DFT results

TASK gives α-BeO (+0.75% (11-20) biaxial strain) a calculated E_gap of 9.79 eV. Experiment gives unstrained BeO (P63mc) a band gap of 10.59 eV (ground-state structure, not zinc-blende; at Γ).
SevenNet-l3i5 (machine-learned potential) predicts that Na3TaO4 (space group C2/m) has a θ_D from the mean sound velocity of 438.0 K.